Q: What does WC give for a two-dimensional crystal of Sb2SeTe2 (uniaxially strained by +1.5% along a shortest lattice vector)?
A: The electron effective mass is 0.10 electron masses.

Task: estimate the GLLB-SC result for YNaCs2Cl6 (space group Fm-3m) (at a pressure of 0.5 GPa).
Answer: electron effective mass 1.32 electron masses

Task: estimate the GGA-PBEsol result for a two-dimensional crystal of Ga3As2N (same cell size and shape as Ga3P2N).
Answer: electron effective mass 0.12 electron masses

Task: estimate the PBE+D3(BJ) result for NaK2Cl3 (space group I4/mmm) (under biaxial strain of -3% in the (001) plane, other dimensions fixed).
Answer: electron effective mass 0.43 electron masses

Q: What does r²SCAN give for PbGeSi14 (space group P-4m2) (remark: doubtful: the gap is so narrow that the bands may be inverted)?
A: The electron effective mass is 0.20 electron masses.

Q: What does r²SCAN give for Mg4SnSiO8 (space group F-43m) (-1.5% biaxial strain in the (001) plane)?
A: The electron effective mass is 0.35 electron masses.

Q: What does optB88-vdW give for In2GaAl2Sb5 (space group Cm) (-3% biaxial strain in the (001) plane)?
A: The electron effective mass is 0.03 electron masses.

Q: What does GGA-PBEsol give for GaScP2O8 (space group P-4)?
A: The electron effective mass is 0.71 electron masses.

Q: What does GGA-PBEsol give for ScPb2TaO6 (space group C2/m)?
A: The electron effective mass is 0.30 electron masses.

Q: What does DFT-LDA give for cubic CsPbCl3 (space group Pm-3m)?
A: The electron effective mass is 0.22 electron masses.

Task: estimate the r²SCAN result for GeTiO4 (space group Cmmm) (same cell size and shape as GeSiO4).
Answer: electron effective mass 0.76 electron masses

Task: estimate the GGA-PBE result for 2H-InAgO2 (space group P63/mmc) (remark: doubtful: the gap is so narrow that the bands may be inverted).
Answer: electron effective mass 0.28 electron masses

Q: What does GGA-PBE give for MgO (space group P63mc)?
A: The electron effective mass is 0.34 electron masses.

Task: estimate the GGA-PBE result for TiCu2MgTe4 (space group I-4) (remark: doubtful).
Answer: electron effective mass 0.77 electron masses

Q: What does WC give for cubic AlN (space group F-43m) (-1% (111) biaxial strain)?
A: The electron effective mass is 0.36 electron masses.

Task: estimate the revPBE+D3(BJ) result for Sr2BN2Br (space group R-3m).
Answer: electron effective mass 0.39 electron masses